monoclinic HfO2 (P21/c), Nb on Hf's site next to Sc on Hf's site, charge +1, spin 1/2, about C1 symmetry, nucleus: O with 3 Hf at 2.05 to 2.20 Å, 2.61 Å from the atom with the most spin
functional: hybrid DFT (HSE06)
net p spin on the atom (in its PAW sphere): 0.073 electrons